DFT results

Crystal	Symmetry	System	Method	Result
V<sub>3</sub>Mn<sub>3</sub>Sn<sub>2</sub>	P-6m2	-	WC	density of states within about 0.2 eV of the Fermi level 0.903 states/eV per atom; spin polarisation near the Fermi level 14.88 %; largest spin moment on one atom 1.451 μB
TiSnTe4	P2/m	at 4 GPa	LDA	density of states within about 0.2 eV of the Fermi level 0.561 states/eV per atom
HfMoSe₄	-	two-dimensional (2D) nanosheet, at the lattice parameters of VMoSe₄	PBEsol	density of states within about 0.2 eV of the Fermi level 0.528 states/eV per atom
TiNi<sub>2</sub>Al	Fm-3m	-	WC	density of states within about 0.2 eV of the Fermi level 0.848 states/eV per atom; mean Fermi velocity 2.962 10⁵ m/s
TiTa2NbC4	Cm	-	PBEsol	density of states within about 0.2 eV of the Fermi level 0.315 states/eV per atom
Co<sub>2</sub>PtNi<sub>2</sub>	R-3m	under biaxial strain of +0.8% in the (0001) plane	PBE	density of states within about 0.2 eV of the Fermi level 1.225 states/eV per atom; spin polarisation near the Fermi level -73.62 %; largest spin moment on one atom 1.835 μB
costibite CoSbS	Pmn21	at 2.5 GPa	PBEsol	density of states within about 0.2 eV of the Fermi level 0.167 states/eV per atom
PdNi<sub>3</sub>Ge<sub>2</sub>Si<sub>2</sub>	Pm	-	PBEsol	density of states within about 0.2 eV of the Fermi level 0.283 states/eV per atom